{"compound": "InGaZnO4 (amorphous, quench rate = 3 K/ps)", "system": "O atom (bonded to 1 In and 2 Ga at 1.86 to 2.13 Å), quenched sample no. 7, free of defects", "method": "HSE06 on r2SCAN geometries", "remark": "such values missed their lab check; a learned potential made the glass", "¹⁷O NMR quadrupolar coupling parameter C_Q [MHz]": 6.17}